hybrid DFT (HSE06) run on Sr3Mn2FeO9 (P3m1), neutral Mn vacancy (site 1 of 2), 45-atom cell finished: N(E) within ~0.4 eV of E_F = 0.233 states/eV per atom, spin polarization near the Fermi level = -48.18 %, total spin magnetic moment of the cell = 6.999 μ_B, maximum local spin moment = 2.684 μ_B
hybrid DFT (HSE06) run on trigonal MgZn7S4Se4 (P3m1) finished: computed widest DOS gap near the Fermi level E_F = 2.630 eV, computed gap between the highest occupied and lowest unoccupied levels = 2.630 eV
r2SCAN+SOC run on monoclinic Sc3SiTe2 (C2/m), I_{Te} (site 2 of 3), 1-in-12 replacement (remark: doubtful: it includes the strain energy of another functional's geometry) finished: substitution energy = 0.79 eV
hybrid DFT (HSE06) run on tetragonal silver metaborate(110) surface (I-42d), 4.9 Å thin film finished: ionisation energy = 6.02 eV